* orthorhombic PbTe2Zn in #38: rev-vdW-DF2 density of states within about 0.2 eV of the Fermi energy 0.502 states/eV per atom
* tetragonal CuNi2PtRu4 in #99: DFT-LDA density of states within about 0.2 eV of the Fermi energy 1.262 states/eV per atom
* Ru7Rh2Ni in P3m1, -1.5% biaxial strain in the (0001) plane: GGA-PBEsol density of states within about 0.2 eV of the Fermi energy 0.954 states/eV per atom, E_strain 12.88 meV per atom, mean in-plane stress σ∥ (positive = tensile) -10.86 GPa
* trigonal As2Cu2Er in #164, lattice fixed to that of UCu2As2: r²SCAN density of states within about 0.2 eV of the Fermi energy 0.511 states/eV per atom, spin polarisation in the vicinity of the Fermi level -5.94 %, maximum site-projected spin moment 2.850 μB